DFT results

## triclinic Ba₃Mg₂(CO₃)₄(C₂O₄) [P1̄]
r2SCAN results
atomic volume: 12 Å^3/atom

## orthorhombic TlCu₂FeS₃ [Pma2]
r2SCAN results
atomic volume: 20 Å^3/atom

## orthorhombic AgAuS [Pbcm]
r2SCAN+rVV10 results
atomic volume: 22 Å^3/atom

## monoclinic Rb₃NaMgTeO₆ [C2]
r2SCAN results
atomic volume: 15 Å^3/atom